Computed values

crystal, space group, system, functional, remark, result
"vacancy-compensated Gd-doped Hf0.5Zr0.5O2 (monoclinic, P21/c) with 12.5% Gd on cation sites and 3.12% vacancies on O sites", -, "epitaxially strained to the (001) plane of the polar phase at 0% biaxial strain, in its own lowest-energy orientation, single Hf14Zr14Gd4O62 SQS", DFT (LDA), not checked against measurements, "pseudocubic lattice parameter, shortest axis 5.044 Å; second-longest pseudocubic lattice parameter 5.206 Å; longest pseudocubic lattice parameter 5.270 Å"
crystalline Si3Ge (P-4m2) with 2.5×10²⁰ cm⁻³ of B impurities at 2.08% Ge-site occupancy, -, "chemically ordered alloy, periodic neutral impurities, r2SCAN lattice of the undoped host, spin-orbit coupling neglected", DFT (r2SCAN), not checked against measurements, "ratio of doped to pristine band group velocity at the Fermi level, with supercell folding corrected for 0.99; Bloch character of the unfolded band at the Fermi energy 99 %; contribution of boron orbitals to the band on the Fermi surface (FS) 0.8 %; fraction of the band on the replaced host atom prior to doping, at the Fermi surface 0.7 %"
the gas-phase ion-pair formation e⁻ + SnFI → SnI⁺ + F⁻ + e⁻, -, -, B2GP-PLYP-D3(BJ)//ωB97X-D3(BJ), not checked against measurements, thermodynamic threshold energy at 0 K 8.51 eV
gaseous hexafluorobutadiene (C4F6), -, "C atom (bonded to 2 C and F; one of 2 alike), gas phase, single molecule", r2SCAN+rVV10, -, shortest C–C bond 1.33 Å; d_max(C–C) 1.44 Å; C-F bond distance 1.35 Å
gas-phase dissociative electron attachment e⁻ + GeH2(py) → GeH(py)⁻ + H, -, py: pyridine, CCSD(T)//ωB97X-D3(BJ), not checked against measurements, thermodynamic threshold energy at 0 K 2.19 eV
adsorbate-free InP(110), -, "reaction CBr4(g) → CBr3* + Br* (dissociative adsorption; CBr3 goes to the P atom and Br to the In atom) at two top atoms that surface each other across a trough (bare In and bare P), 1.47 nm² surface cell", HSE06-D3(BJ)//r2SCAN+rVV10, not checked against measurements; other bonds change too, E_rxn (product vs. separated reactants) -2.23 eV
[MoF(OH)2(H2O)3]⁰(aq), -, "octahedral structure, 2S + 1 = 4", ωB97M-V/SMD//B3LYP-D4 with 12 explicit outer waters, -, sum of IAO charges on the outer-shell water molecules -0.03 e
the gas-phase reaction Pt(MeCp)(CH3)3 → Pt(CH3)3 + MeCp, -, -, ωB97M-V//PBE0-D3(BJ), not checked against measurements, ΔH_298K of reaction 304.3 kJ/mol
"thermal atomic layer deposition of TaSi2 from TaCl5, followed by SiHCl3 and then H2, on the Si-terminated TaSi2(10-12) surface", -, "doses: 10 Pa for 2 s then 100 Pa for 10 s then 100 Pa for 10 s, with 5 s purges", a mean-field microkinetic model on rev-vdW-DF2 (worse than guessing on published processes), "this model missed its lab check; some by-products' volatility is assumed; saturation is unsure, as dense layers rebuild the surface; etching; that may be false, as this functional puts deposition too far uphill", "net GPC (Si, 400 °C) -2.7 atoms/nm²; net GPC (Ta, 400 °C) -1.4 atoms/nm²"
inverse spinel Zn2SnO4, P4122, "Ge incorporated on the Sn sublattice, Δμ_i = 0 for all elements, relative to the elemental phases", rev-vdW-DF2 with HSE06 band edges, not checked against measurements, midgap formation energy -0.11 eV; q minimizing the formation energy E_f(q) at E_F = E_g/2 above the VBM 0.00 e
Σ17 (223) symmetric grain boundary with tilt axis [1-10] in fcc-Al, -, -, RPBE, not checked against measurements, work of separation per unit area 1.26 J/m2
gas-phase reaction MoO2Br2 + SiH4 → MoO2HBr + SiH3Br, -, -, transition-state theory on ωB97M-V//PBE0-D3(BJ), not checked against measurements, "lg(k′/s⁻¹) at 200 °C and 100 Pa coreactant partial pressure, pseudo-first-order -9.4; lg(k′/s⁻¹) at 300 °C and 100 Pa coreactant partial pressure, pseudo-first-order -7.3; lg(k′/s⁻¹) at 400 °C and 100 Pa coreactant partial pressure, pseudo-first-order -5.8"
CH3OH* decomposition to CH2OH* + H* over Mo/N-terminated β-Mo2N(001), -, -, harmonic transition-state theory on rev-vdW-DF2, this method missed its lab check on barriers; the program warned about an electronic state, "log₁₀(k_−1/s⁻¹), reverse step, per site with θ = 1 for each reacting adsorbate, T = 300 °C 3.7"
GaN, -, "Mo incorporated on the Ga sublattice, defect charge +1, spin moment 2 μ_B, concentration 1·10²⁰ cm⁻³, neglecting scattering by free electrons and holes", HSE06 (partly with r2SCAN force constants) + T-matrix and Boltzmann transport, "the same calculation in r2SCAN missed its lab check on dopants that give free carriers; the defect's scattering is probably a little low; leaves out scattering by the defect's spin or reorientation; from a small supercell, whose images affect the defect strongly", κ_lat perpendicular to c at 300 K 150 W/m·K; lattice thermal conductivity along the c axis at 300 K 132 W/m·K
oxygen vacancy near the a-SiO2/a-InGaZnO4 interface (model 2), -, "a-SiO2 side of interface 1, d = 1.7 Å", DFT (r2SCAN), one site in one model; includes a wider rearrangement of the stack; the same calculation in HSE06 missed its lab check, defect level (+2/0) above E_V of a-InGaZnO4 1.39 eV
isolated Tl⁰–Tl⁰ atom pair, -, "lowest-energy electronic solution found, vs. two non-interacting atoms", scalar-relativistic r2SCAN, "not checked against measurements; lacks spin-orbit coupling, which matters here", E_int at R = 2 Å 4.863 eV; E_int at R = 2.2 Å 1.238 eV; E_int at R = 2.4 Å -0.303 eV; E_int at R = 2.6 Å -0.895 eV
ZnO, -, "interstitial H neighboring interstitial H, charge 0, C3v symmetry, local vibrational mode: the 3rd highest of 3, mainly a rattling of the whole H2 molecule", RPBE at r2SCAN's lattice, -, ω_harm 710 1/cm
alpha-quartz SiO2, P3221, "Pd on Si's site, in its lowest form at each charge", DFT (r2SCAN), the spin is unsure; the supercell may bias an open shell's anisotropy; not checked against measurements, minimum principal component of the elastic dipole tensor for q = 0 (positive = expansive) -4.6 eV; median of the three elastic dipole tensor eigenvalues for the defect with charge 0 (positive when the crystal tends to expand) 2.8 eV; largest principal value of the elastic dipole tensor in charge state 0 (positive for lattice expansion) 7.0 eV
the gas-phase reaction GeBr4 + NH3 → GeBr3(NH2) + HBr, -, -, CCSD(T)//PBE0-D3(BJ), not checked against measurements, ΔH_298K for the reaction 45.9 kJ/mol
YAl3N4, Cm, "interstitial B, an ordered alloy", hybrid DFT (HSE06), -, "nearest-neighbour distance d_NN of B (neighbour: N), charge +1 1.29 Å; nearest-neighbour distance d_NN of B (neighbour: N), charge 0 1.36 Å; nearest-neighbour distance d_NN of B (neighbour: N), charge -1 1.42 Å; nearest-neighbour distance d_NN of B (neighbour: N), charge -2 1.44 Å"
otherwise hydrogen-covered silicon (110) surface, -, "reaction GeCl4(g) → GeCl3* + Cl* (dissociative adsorption) at two bonded surface atoms (bare Si and bare Si), 1.25 nm² surface cell", transition-state theory on HSE06-D3(BJ)//r2SCAN+rVV10, r2SCAN+rVV10 missed its lab check on barriers, "log10 k (s⁻¹) for barrier crossing from the adsorbed state, 800 °C 11.6; log10 k (s⁻¹) for barrier crossing from the adsorbed state, 1000 °C 11.7"
monoclinic (P21/c) ZrO2 with Sr on 3.12% of the cation sites and Ta on 6.25% of the cation sites, -, "stress-free, one quasi-random Zr29Ta2SrO64 cell", DFT-PBEsol, not checked against measurements, one third of the trace of the optical dielectric tensor 5.33
initially bare TiN(100) with 5.6 N per nm² removed and 3 F put in place of each, -, 0.71 nm² surface cell, rev-vdW-DF2//r2SCAN+rVV10, "a rebuilt layer, which a real surface needn't reach", surface work function 5.55 eV; change in work function from the unmodified surface 2.36 eV
aqueous [Pt(NH3)2(OH)(H2O)]⁺, -, "square planar, singlet", ωB97M-V/SMD//B3LYP-D4 with no outer waters, -, lowest Wiberg bond order from Pt to ammonia 0.40; highest Wiberg bond order from Pt to ammonia 0.51; WBO(Pt–OH) 0.47; Pt–O(H2O) WBI 0.29
amorphous sp²-bonded BN, -, "one NH3 molecule, at one cell's bottleneck, in a ring of 6 B and 6 N atoms, centred 1.88 Å from the nearest atom of the undisturbed glass, closest contact H to N 1.82 Å", r2SCAN on r2SCAN+rVV10 geometries, "not checked against measurements; the glass is a bond-switching model; for the intact gas, which may also react with the glass; a lower path may be missing", "percolation barrier for permeation through the glass, measured from the free gas 3.44 eV; activation energy for diffusion, from the most stable site to the top of the easiest path through the glass 4.69 eV"
C, Fd-3m, "interstitial As, charge +2, 1 unpaired electron, no free-carrier scattering", r2SCAN + T-matrix and Boltzmann transport, this method missed its lab check on dopants that give free carriers; leaves out scattering by the defect's spin or reorientation, critical defect concentration for a 10% drop in κ_L at 300 K 7.4e+17 cm^-3; critical defect concentration for a 50% drop in κ_L at 300 K 1.1e+19 cm^-3
polar orthorhombic (Pca21) HfO2 with Lu on 12.5% of the cation sites and Nb on 12.5% of the cation sites, -, "zero external stress, one Hf24Lu4Nb4O64 SQS supercell, one domain, index 1 for the long axis and 3 for the polar axis, pointing along P relative to fluorite", DFT (LDA), not checked against measurements, elastic constant C44 91 GPa; elastic constant C55 95 GPa; elastic constant C66 137 GPa
H interstitial near the amorphous Al2O3/amorphous InGa3Zn2O8 interface, -, "1.4 Å from interface 2 in a-InGa3Zn2O8, bonded to 1 O for q = +1 and to 2 Ga for q = -1", TASK, one site in one model; a metastable level in HSE06; the glass itself may hold the carrier; the same calculation in HSE06 missed its lab check, defect level (0/-1) above E_V of a-InGa3Zn2O8 0.91 eV
isolated system of one neutral lithium atom and one neutral tungsten atom, -, "lowest-energy electronic solution found, vs. two non-interacting atoms", scalar-relativistic LDA, "not checked against measurements; lacks spin-orbit coupling, which matters here", E_int at R = 2.2 Å -1.642 eV
Al(CH3) adsorbed on Mo(110), -, surface cell area 1.12 nm², rev-vdW-DF2, not checked against measurements; lies above a mixture of thinner and denser layers in rev-vdW-DF2, "ΔE_f per adsorbate at 5.3 nm^-2 vs. Al(s), CH4(g), H2(g), mean -0.83 eV"
O at the symmetric (10-13)[1-210] tilt GB in Ru (hcp), -, solute coverage 1.5 atoms/nm², RPBE, the same calculation in r2SCAN missed its lab check, energy change on moving the solute from its most stable bulk Ru site to the most stable segregation site (negative if bound) -0.97 eV
polar orthorhombic (Pca21) Hf0.5Zr0.5O2 with Al on 12.5% of the cation sites and Ta on 12.5% of the cation sites, -, "stress-free, Hf12Zr12Al4Ta4O64 SQS supercell, one configuration", r2SCAN+rVV10, "not checked against measurements; uncertain, as one strain is very soft", B_H 149 GPa; shear modulus G (VRH) 87 GPa